When adsorbed cyclo-C(CH₃)CH₂CH₂CH₂CH₂ on the (211) surface of iridium is calculated with rev-vdW-DF2, the shortest H–Ir bond length between adsorbate and surface is 1.95 Å, the shortest C–Ir bond length between adsorbate and surface is 2.12 Å, the r_max(C–H), adsorbate-internal bonds is 1.16 Å and the longest C-C bond length in the adsorbate is 1.54 Å.

When SiH₄ on clean IrO₂(110) (molecularly adsorbed at 0.83 per nm²) is calculated with vdW-DF2 (remark: the thin slab distorts; at best metastable, as a reacted form is lower in r2SCAN+rVV10), the shortest bond from adsorbate H to surface Ir is 1.75 Å.